First-principles data

oxygen on Zn_ML/Os(0001)
functional: r²SCAN
oxygen adsorption energy (θ = 1/4 ML): -2.12 eV
change in surface work function upon adsorption of 1/4 ML: 0.47 eV
ν_⊥(O) at 1/4 ML: 379 cm-1

O adlayer on a monolayer Re film on W(110) under an imposed strain of +1%
functional: PET-MAD (a learned potential)
oxygen adsorption energy (θ = 1/4 ML): -4.19 eV
adsorption energy E_ads of the O added between 1/4 and 1/2 ML: -4.12 eV
differential adsorption energy of oxygen on going from 1/2 to 1 monolayer: -3.59 eV
ν_⊥(O) at 1/4 ML: 468 cm-1